Simulation summary

We ran r2SCAN on the SrAgP(10-12) surface (P6_3/mmc) and found that its VBM depth below vacuum is 3.24 eV.

We ran r2SCAN on the 1:2 ordered perovskite Ba3MgNb2O9(01-12) surface and found that its VBM depth below vacuum is 5.64 eV.

When the Cu10Cd3Zn2Sn5S20(10-1) surface (C2) is calculated with r2SCAN, the VBM depth below vacuum is 5.44 eV.

When the Sm3Ga5O12(110) surface (Ia-3d) is calculated with r2SCAN (remark: 4f levels left out), the VBM depth below vacuum is 5.85 eV.

We ran r2SCAN on the (11-2) surface of BaGe(AsO4)2 (C2/m) and found that its VBM depth below vacuum is 7.75 eV.

When the (110) surface of CaGa2B2O7 (Cmcm) is calculated with r2SCAN, the VBM depth below vacuum is 6.82 eV.

We ran r2SCAN on the (10-14) surface of ScAl2CON (R-3m) and found that its VBM depth below vacuum is 3.88 eV.

We ran r²SCAN+rVV10 on the orthorhombic KNbO3(100) surface and found that its VBM depth below vacuum is 4.88 eV.

When the (101) surface of MgB2O4 (Pbcn) is calculated with r2SCAN, the VBM depth below vacuum is 7.17 eV.

When the LaSeF(10-10) surface (P6_3/mmc) is calculated with r2SCAN, the VBM depth below vacuum is 5.24 eV.

We ran r2SCAN on the Pb3(AsO4)2(0001) surface (R-3m) and found that its VBM depth below vacuum is 5.46 eV.

We ran r2SCAN on the LiUNbO6(100) surface (P2_1/c) and found that its VBM depth below vacuum is 8.26 eV.

We ran r²SCAN+rVV10 on the CsCu2VSe4(010) surface (Ama2) and found that its VBM depth below vacuum is 4.02 eV.

We ran r2SCAN on the (021) surface of Nb2O5 (Cmcm) and found that its VBM depth below vacuum is 8.40 eV. Experimentally, Nb2O5 (phase not stated) has an ionisation energy of 7.79 eV.

We ran r2SCAN on the Sr6P3N(010) surface (P2_1/c) and found that its VBM depth below vacuum is 2.38 eV.

We ran r2SCAN on the (120) surface of BiCu8Ga7O16 (C2/m) and found that its VBM depth below vacuum is 4.78 eV.

When the RbNbSBr4(110) surface (P4/n) is calculated with r2SCAN, the VBM depth below vacuum is 6.93 eV.

We ran r2SCAN on the KAsO3(001) surface (P-1) and found that its VBM depth below vacuum is 6.98 eV.

We ran r2SCAN on the Ba2Bi2O5(100) surface (P2_1/m) and found that its VBM depth below vacuum is 5.08 eV.

When the GaPSe4(001) surface (P-42c) is calculated with r²SCAN+rVV10, the VBM depth below vacuum is 5.95 eV.

We ran r²SCAN+D4 on the Ga2SeS(0001) surface (P-3m1) and found that its VBM depth below vacuum is 6.05 eV.

We ran r2SCAN on the Zn2GaO2N(100) surface (Cmc2_1) and found that its VBM depth below vacuum is 5.75 eV.

When the (11-22) surface of BaNiTeO6 (P312) (no spin) is calculated with r2SCAN, the VBM depth below vacuum is 5.45 eV.

We ran r2SCAN on the Nd5Ta2O12(11-2) surface (C2/m) (remark: 4f levels left out) and found that its VBM depth below vacuum is 2.60 eV.

We ran r²SCAN+rVV10 on the ZB InAs(110) surface and found that its VBM depth below vacuum is 5.10 eV. Experiment gives it an ionisation energy of 5.31 eV (single crystal, (110) face, 2.5e+15 carriers per cm³, 300 K, photoelectric emission).

When the (100) surface of K2GeSe4 (P21/c) is calculated with r²SCAN+rVV10, the VBM depth below vacuum is 5.07 eV.

We ran r2SCAN on the melilite-type Ca2ZnSi2O7(101) surface and found that its VBM depth below vacuum is 6.05 eV.

When the (102) surface of BeAl2GeN4 (I-42m) is calculated with r2SCAN, the VBM depth below vacuum is 5.33 eV.

We ran r2SCAN on the (210) surface of Cd4ZnTe5 (I-4) and found that its VBM depth below vacuum is 5.50 eV.

When the wolframite-type ZnMoO4(010) surface is calculated with r²SCAN+rVV10, the VBM depth below vacuum is 7.40 eV.

We ran r2SCAN on the SrTb2Se4(100) surface (Pnma) (remark: 4f levels left out) and found that its VBM depth below vacuum is 5.07 eV.

When the (0001) surface of GeAs2Se4 (R-3m) is calculated with r²SCAN+D4, the VBM depth below vacuum is 5.34 eV.